Hf3Zr2S4Se6, sheet by hybrid DFT (HSE06) => E_vac − E_VBM 6.36 eV
Pd5Al3 (space group Pbam) by v2-sregTM => N(E) within ~0.4 eV of E_F 0.333 states/eV per atom
MnPt4Ni5 (space group P4/m) by SevenNet-l3i5 (machine-learned potential) => cell volume per atom 13.1 Å³ per atom
ZrHgS2 (space group R-3m) by PET-MAD-S 1.6 (machine-learned potential) (remark: without LO-TO splitting) => top zone-centre optical mode 343 1/cm